First-principles data

* H in-diffusion at Rh(211) (stepped surface), 1.4 × 10¹⁴ H atoms/cm², from the preferred adsorption site to the preferred site up to 2.15 Å below the surface, tunneling not included: BEEF-vdW + harmonic transition-state theory on rescaled rev-vdW-DF2 geometries and vibrations (remark: the same calculation in rev-vdW-DF2 missed its lab check) decimal logarithm of the rate constant k in reciprocal seconds at 200 °C 3.8, decimal logarithm of the rate constant k in reciprocal seconds at 300 °C 5.4, decimal logarithm of the rate constant k in reciprocal seconds at 400 °C 6.5
* outward hopping of S at the Si termination of TaSi2(10-12), 1.0 sulfur atoms per square nanometer, reaching the best surface site from the best buried site no deeper than 2.15 Å: rev-vdW-DF2 + harmonic transition-state theory (remark: not checked against measurements; a host atom moved far off its site; metastable, as a structure with a displaced host atom lies over 1 eV lower; a lower route may have been missed) decimal logarithm of the rate constant k in reciprocal seconds at 200 °C 7.4, decimal logarithm of the rate constant k in reciprocal seconds at 300 °C 8.3, decimal logarithm of the rate constant k in reciprocal seconds at 400 °C 9.0
* HfO2 in non-crystalline form, reaction Hf-O + H2S → Hf-SH + H-O of one molecule with one Hf-O bond, representative scissile bond of 2.01 Å, attacked Hf center 5-fold coordinated by O, departing O 3-fold by Hf, angled 104° and 137° from that bond: transition-state theory on r2SCAN+rVV10 (remark: not checked against measurements; a learned potential made the glass; other bonds change too; may be several orders of magnitude too high; the search is unsure in glasses with a metal; the attacked bond doesn't fully break; no tunnelling or back reaction) log10 rate coefficient (s⁻¹, molecule already at the bond, 25 °C) 11.6, decadic logarithm of the rate in s⁻¹, normalised per bond, with the dissolved molecules in equilibrium with 1 bar of gas at 25 °C -78.7
* inward diffusion of O at the Al-terminated (110) surface of the γ phase of TiAl, indices of the four-atom cell, the most weakly bound atom of an adsorbed layer of 10.2 O atoms/nm² (7 per cell), with the others left on the surface, from its most stable site up to 2.15 Å deep to that 2.15 to 5 Å deep: BEEF-vdW + harmonic transition-state theory on rescaled rev-vdW-DF2 geometries and vibrations (remark: not checked against measurements; metastable, as a structure with another adatom moved lies lower) decimal logarithm of the rate constant k in reciprocal seconds at 200 °C -2.2, decimal logarithm of the rate constant k in reciprocal seconds at 300 °C 0.5, decimal logarithm of the rate constant k in reciprocal seconds at 400 °C 2.3
* Cl diffusion into the Si-terminated (112) surface of tetragonal MoSi2, 1.2 Cl/nm², most stable surface site → most stable subsurface site within the top 2.15 Å: BEEF-vdW + harmonic transition-state theory on rescaled rev-vdW-DF2 geometries and vibrations (remark: not checked against measurements; a lower route may have been missed; rough, as the saddle is mainly a motion of other atoms; the saddle leads to a state with a displaced host atom) decimal logarithm of the rate constant k in reciprocal seconds at 200 °C -81.7, decimal logarithm of the rate constant k in reciprocal seconds at 300 °C -65.4, decimal logarithm of the rate constant k in reciprocal seconds at 400 °C -54.0
* fluorine ingress at the Si/Ti-terminated (210) face of TiSi, axes b < c < a, the most weakly bound atom of an adsorbed layer of 10.3 F atoms/nm² (10 per cell), with the others left on the surface, from its most stable site on the surface to that up to 2.15 Å deep: rev-vdW-DF2 + harmonic transition-state theory (remark: not checked against measurements; metastable, as a structure with a displaced host atom lies lower) decimal logarithm of the rate constant k in reciprocal seconds at 200 °C -12.7, decimal logarithm of the rate constant k in reciprocal seconds at 300 °C -8.3, decimal logarithm of the rate constant k in reciprocal seconds at 400 °C -5.2
* C in-diffusion at Sc-terminated ScSi(010), axes c < a < b, 1.7 C atoms/nm², from the most stable surface site to the most stable site within 2.15 Å below the surface: r2SCAN+rVV10 + harmonic transition-state theory on rescaled rev-vdW-DF2 geometries and vibrations (remark: not checked against measurements; run without spin, though it may be magnetic) decimal logarithm of the rate constant k in reciprocal seconds at 200 °C 4.6, decimal logarithm of the rate constant k in reciprocal seconds at 300 °C 6.1, decimal logarithm of the rate constant k in reciprocal seconds at 400 °C 7.1
* inward diffusion of F at the Co/Si-terminated CoSi2(110) surface, the most weakly bound atom of an adsorbed layer of 4.9 F atoms/nm² (4 per cell), with the others left on the surface, from its most stable site on the surface to that up to 2.15 Å deep: r2SCAN+rVV10 + harmonic transition-state theory on rescaled rev-vdW-DF2 geometries and vibrations (remark: not checked against measurements) decimal logarithm of the rate constant k in reciprocal seconds at 200 °C -33.5, decimal logarithm of the rate constant k in reciprocal seconds at 300 °C -25.5, decimal logarithm of the rate constant k in reciprocal seconds at 400 °C -19.8
* inward diffusion of C at the Si-terminated (011) facet of MnP-type RhSi, b < a < c convention, C at 1.3 atoms/nm², from its ground-state adsorption site into its ground-state site within 2.15 Å: RPBE + harmonic transition-state theory on rescaled rev-vdW-DF2 geometries and vibrations (remark: not checked against measurements; a lower route may have been missed) decimal logarithm of the rate constant k in reciprocal seconds at 200 °C -4.5, decimal logarithm of the rate constant k in reciprocal seconds at 300 °C -1.4, decimal logarithm of the rate constant k in reciprocal seconds at 400 °C 0.7
* N penetration into W(100), 1.2 N/nm², most stable site at depth ≤ 2.15 Å → most stable site at 2.15–4.3 Å depth: rev-vdW-DF2 + harmonic transition-state theory (remark: this method missed its lab check) decimal logarithm of the rate constant k in reciprocal seconds at 200 °C -1.9, decimal logarithm of the rate constant k in reciprocal seconds at 300 °C 0.7, decimal logarithm of the rate constant k in reciprocal seconds at 400 °C 2.5
* N penetration into Pt(111), N overlayer of areal density 10.6 nm⁻² (5 atoms per cell), most weakly held atom penetrating from its optimal site on the surface to its optimal site no more than 2.15 Å beneath it, remainder left adsorbed: rev-vdW-DF2 + harmonic transition-state theory (remark: not checked against measurements; metastable, as a structure with two adatoms bonded lies lower) decimal logarithm of the rate constant k in reciprocal seconds at 200 °C -3.6, decimal logarithm of the rate constant k in reciprocal seconds at 300 °C -0.7, decimal logarithm of the rate constant k in reciprocal seconds at 400 °C 1.3
* B penetration into Mo(111), 1.9 B/nm², most stable surface site → most stable subsurface site within the top 2.15 Å: RPBE + harmonic transition-state theory on rescaled rev-vdW-DF2 geometries and vibrations (remark: not checked against measurements; a whole plane shifted sideways, so it may depend on the slab's size) decimal logarithm of the rate constant k in reciprocal seconds at 200 °C -12.4, decimal logarithm of the rate constant k in reciprocal seconds at 300 °C -8.2, decimal logarithm of the rate constant k in reciprocal seconds at 400 °C -5.2
* O in-diffusion at Si-terminated PtSi(011), b < a < c convention, O at 1.3 atoms/nm², from its ground-state adsorption site into its ground-state site within 2.37 Å: r2SCAN+rVV10 + harmonic transition-state theory on rescaled rev-vdW-DF2 geometries and vibrations (remark: not checked against measurements; metastable, as a structure with a displaced host atom lies lower; the saddle leads to a state with a displaced host atom) decimal logarithm of the rate constant k in reciprocal seconds at 200 °C -17.1, decimal logarithm of the rate constant k in reciprocal seconds at 300 °C -12.0, decimal logarithm of the rate constant k in reciprocal seconds at 400 °C -8.4
* oxygen in-diffusion at the N-terminated ε-TaN(10-11) surface, initial state: most stable subsurface site down to 2.15 Å, final state: most stable site 2.15–4.3 Å deep, moving atom: the most weakly adsorbed of 8 O per cell (9.5 nm⁻²), others remain adsorbed: rev-vdW-DF2 + harmonic transition-state theory (remark: not checked against measurements; the layer reconstructs the surface, and other reconstructions may be lower; a whole plane shifted sideways, so it may depend on the slab's size; the saddle leads to a state with a displaced host atom) decimal logarithm of the rate constant k in reciprocal seconds at 200 °C -13.9, decimal logarithm of the rate constant k in reciprocal seconds at 300 °C -9.2, decimal logarithm of the rate constant k in reciprocal seconds at 400 °C -5.9
* inward N diffusion at the FM Co(0001) surface, N overlayer of areal density 10.5 nm⁻² (5 atoms per cell), most weakly held atom penetrating from its optimal site on the surface to its optimal site no more than 2.15 Å beneath it, remainder left adsorbed: rev-vdW-DF2 + harmonic transition-state theory (remark: not checked against measurements; a lower route may have been missed) decimal logarithm of the rate constant k in reciprocal seconds at 200 °C 3.8, decimal logarithm of the rate constant k in reciprocal seconds at 300 °C 5.4, decimal logarithm of the rate constant k in reciprocal seconds at 400 °C 6.5
* outward diffusion of N at the Al/Ru-terminated RuAl(110) surface, the most weakly bound atom of an adsorbed layer of 5.3 N atoms/nm² (4 per cell), with the others left on the surface, from its most stable site 2.15 to 4.3 Å deep to that up to 2.15 Å deep: RPBE + harmonic transition-state theory on rescaled rev-vdW-DF2 geometries and vibrations (remark: not checked against measurements) decimal logarithm of the rate constant k in reciprocal seconds at 200 °C -5.7, decimal logarithm of the rate constant k in reciprocal seconds at 300 °C -2.4, decimal logarithm of the rate constant k in reciprocal seconds at 400 °C -0.1
* Nb2O5 in non-crystalline form, reaction Nb-O + HF → Nb-F + H-O of one molecule with one Nb-O bond, site selected as typical, Nb–O distance 2 Å, first shell of 6 O for the attacked Nb and 2 Nb for the leaving O, Nb–O–Nb = 163°: transition-state theory on r2SCAN+rVV10 (remark: not checked against measurements; a learned potential made the glass; other bonds change too; may be several orders of magnitude too high; the search is unsure in glasses with a metal; includes the molecule's move from another atom, where it may react more easily; the attacked bond doesn't fully break; no tunnelling or back reaction) log10 rate coefficient (s⁻¹, molecule already at the bond, 25 °C) -4.5
* F out-diffusion at the Ru/Si-terminated CsCl-type RuSi(110) surface, 1.4 fluorine atoms per square nanometer, reaching the best surface site from the best buried site no deeper than 2.15 Å: RPBE + harmonic transition-state theory on rescaled rev-vdW-DF2 geometries and vibrations (remark: not checked against measurements; the shallow and deep sites lie at nearly one depth; a host atom moved far off its site; metastable, as a structure with a displaced host atom lies lower; rough, as the saddle is mainly a motion of other atoms; the saddle leads to a state with a displaced host atom) decimal logarithm of the rate constant k in reciprocal seconds at 200 °C 12.5, decimal logarithm of the rate constant k in reciprocal seconds at 300 °C 12.6, decimal logarithm of the rate constant k in reciprocal seconds at 400 °C 12.6
* GeSe2 in non-crystalline form, reaction Se-Se + HBr → Se-Br + H-Se of one molecule with one Se-Se bond, representative 2.34 Å Se–Se bond, attacked Se with 1 Se + 1 Ge neighbours, leaving Se with 1 Se + 1 Ge at 102° to the bond: transition-state theory on r2SCAN+rVV10 (remark: not checked against measurements; a learned potential made the glass; may be several orders of magnitude too high; the highest of 2 saddles; the attacked bond doesn't fully break; no tunnelling or back reaction) log10 rate coefficient (s⁻¹, molecule already at the bond, 25 °C) -16.7, decadic logarithm of the rate in s⁻¹, normalised per bond, with the dissolved molecules in equilibrium with 1 bar of gas at 25 °C -16.9
* WO3 in non-crystalline form, reaction W-O + H2O → W-OH + H-O of one molecule with one W-O bond, typical W–O site, d = 1.69 Å, attacked W coordinated by 5 O, leaving O coordinated by 1 W: transition-state theory on r2SCAN+rVV10 (remark: not checked against measurements; a learned potential made the glass; its cells are open ones, with large voids; the search is unsure in glasses with a metal; the attacked bond doesn't fully break; no tunnelling or back reaction) log10 rate coefficient (s⁻¹, molecule already at the bond, 400 °C) 6.2, decadic logarithm of the rate in s⁻¹, normalised per bond, with the dissolved molecules in equilibrium with 1 bar of gas at 400 °C 2.9, log10 rate coefficient (s⁻¹, molecule already at the bond, 900 °C) 9.0, decadic logarithm of the rate in s⁻¹, normalised per bond, with the dissolved molecules in equilibrium with 1 bar of gas at 900 °C 4.0
* Hf2Si2O5N2 in non-crystalline form, reaction Si-N + HCl → Si-Cl + H-N of one molecule with one Si-N bond, at one Si–N bond (1.75 Å) chosen for its low-lying transition state, where the attacked Si has 2 O and 2 N neighbors and the leaving N has 3 Si, at 110° and 120° to the bond: transition-state theory on r2SCAN+rVV10 (remark: not checked against measurements; a learned potential made the glass; other bonds change too; the search is unsure in glasses with a metal; includes the molecule's move from another atom, where it may react more easily; the attacked bond doesn't fully break; a higher saddle may lie on the way; no tunnelling or back reaction) log10 rate coefficient (s⁻¹, molecule already at the bond, 400 °C) 9.7, log10 rate coefficient (s⁻¹, molecule already at the bond, 900 °C) 11.3
* GeSe in non-crystalline form, reaction Ge-Se + H2O → Ge-OH + H-Se of one molecule with one Ge-Se bond, one representative reaction site, 2.37 Å bond, target Ge linked to 2 Se and 2 Ge, leaving-group Se linked to 2 Ge at 107° to that bond: transition-state theory on r2SCAN+rVV10 (remark: not checked against measurements; a learned potential made the glass; other bonds change too; may be several orders of magnitude too high; the highest of 2 saddles; includes the molecule's move from another atom, where it may react more easily; no tunnelling or back reaction) log10 rate coefficient (s⁻¹, molecule already at the bond, 25 °C) -3.6
* outward hopping of H at the Si termination of ZrSi2(021), axes c < a < b, 1.6 H atoms/nm², from its most stable site up to 2.58 Å deep to that on the surface, no tunneling: RPBE + harmonic transition-state theory on rescaled rev-vdW-DF2 geometries and vibrations (remark: not checked against measurements; almost no barrier, so only a formal rate) decimal logarithm of the rate constant k in reciprocal seconds at 200 °C 12.9, decimal logarithm of the rate constant k in reciprocal seconds at 300 °C 12.9, decimal logarithm of the rate constant k in reciprocal seconds at 400 °C 12.9
* low-density SiO2 glass, reaction Si-O + H2 → Si-H + H-O of one molecule with one Si-O bond, for one 1.64 Å Si–O bond selected for low product energy, attacked Si coordinated by 4 O, leaving O by 2 Si, Si–O–Si angle 134°: transition-state theory on r2SCAN+rVV10 (remark: not checked against measurements; the glass is a bond-switching model; may be several orders of magnitude too high; no tunnelling or back reaction) log10 rate coefficient (s⁻¹, molecule already at the bond, 25 °C) -30.9, decadic logarithm of the rate in s⁻¹, normalised per bond, with the dissolved molecules in equilibrium with 1 bar of gas at 25 °C -33.3
* amorphous As2Se3, reaction Se-Se + H2 → Se-H + H-Se of one molecule with one Se-Se bond, at one 2.37 Å bond picked as typical, with the attacked Se bonded to 1 Se and 1 As, and the leaving Se to 1 Se and 1 As at an angle of 101° to the bond: transition-state theory on r2SCAN+rVV10 (remark: not checked against measurements; a learned potential made the glass; other bonds change too; may be several orders of magnitude too high; no tunnelling or back reaction) log10 rate coefficient (s⁻¹, molecule already at the bond, 25 °C) -18.0, decadic logarithm of the rate in s⁻¹, normalised per bond, with the dissolved molecules in equilibrium with 1 bar of gas at 25 °C -25.1
* outward diffusion of N at the Al/Rh-terminated RhAl(110) surface, 1.3 N atoms/nm², from its most stable site up to 2.15 Å deep to that on the surface: r2SCAN+rVV10 + harmonic transition-state theory on rescaled rev-vdW-DF2 geometries and vibrations (remark: not checked against measurements) decimal logarithm of the rate constant k in reciprocal seconds at 200 °C 9.2, decimal logarithm of the rate constant k in reciprocal seconds at 300 °C 9.9, decimal logarithm of the rate constant k in reciprocal seconds at 400 °C 10.3
* GeO2 in non-crystalline form, reaction Ge-O + CH3OH → Ge-OCH3 + H-O of one molecule with one Ge-O bond, single 1.77 Å bond picked for low TS energy, attacked Ge 4-fold coordinated by O, leaving O 2-fold coordinated by Ge, bond angle at that O 124°: transition-state theory on r2SCAN+rVV10 (remark: not checked against measurements; a learned potential made the glass; other bonds change too; may be several orders of magnitude too high; includes the molecule's move from another atom, where it may react more easily; no tunnelling or back reaction) log10 rate coefficient (s⁻¹, molecule already at the bond, 25 °C) 1.2
* amorphous ZrSiO4, reaction Si-O + NH3 → Si-NH2 + H-O of one molecule with one Si-O bond, at one 1.68 Å bond picked as typical, with the attacked Si bonded to 4 O, and the leaving O to 2 Si and 1 Zr at angles of 87° and 123° to the bond: transition-state theory on r2SCAN+rVV10 (remark: not checked against measurements; a learned potential made the glass; other bonds change too; may be several orders of magnitude too high; the search is unsure in glasses with a metal; the highest of 3 saddles; includes the molecule's move from another atom, where it may react more easily; rough, as the saddle's unstable mode wasn't resolved; a higher saddle may lie on the way; no tunnelling or back reaction) log10 rate coefficient (s⁻¹, molecule already at the bond, 25 °C) -28.8
* porous OSG low-k dielectric (SiCOH) with Si:CH3 = 3:2 (represented by Si27C18O45H54), reaction Si-CH3 + H2S → Si-SH + CH4 of one molecule with one Si-CH3 bond, one representative site, d(Si–C) = 1.84 Å, attacked Si bound to 3 O + 1 C, leaving C to 3 H + 1 Si, ∠Si–C–X = 110°, 111°, 111°: transition-state theory on r2SCAN+rVV10 (remark: not checked against measurements; the glass is a bond-switching model; may be several orders of magnitude too high; no tunnelling or back reaction) log10 rate coefficient (s⁻¹, molecule already at the bond, 25 °C) -31.2, decadic logarithm of the rate in s⁻¹, normalised per bond, with the dissolved molecules in equilibrium with 1 bar of gas at 25 °C -32.6